[HSE06 hybrid DFT] monoclinic HfO2 (space group P21/c), interstitial H next to interstitial H, net spin 1 μB at charge -1 and 0 μB at charge -2, in a metastable form at charge -2 (remark: one charge is never the lowest (negative U); the pair isn't bound at some charges; one vibration describes it poorly; the host also self-traps holes; such barriers missed their lab check, and real ones can be far lower): classical hole capture barrier at charge -2 from the configuration coordinate diagram = 0.81 eV, non-radiative hole-capture barrier by Marcus theory, starting from charge state -2 = 0.22 eV
[HSE06 hybrid DFT] diamond cubic silicon (space group Fd-3m), Sc_Si defect, net spin 0 μB at charge +1 and 1 μB at charge 0, in a metastable form at charge +1 (remark: a lower electronic state was found; one charge would lose its carrier to a band; one vibration describes it poorly; such barriers missed their lab check, and real ones can be far lower): classical hole capture barrier at charge 0 from the configuration coordinate diagram = 0.11 eV, non-radiative hole-capture barrier by Marcus theory, starting from charge state 0 = 0.08 eV
[DD-r²SCAN] beta-Si3N4 (space group P63/m), Ta on Si's site, net spin 1 μB at charge -2 and 0 μB at charge -3 (remark: one vibration describes it poorly; such barriers missed their lab check, and real ones can be far lower): Eb,n (classical, CC diagram, q = -2 before capture) = 0.34 eV, Marcus barrier for electron capture in charge state -2 = 0.08 eV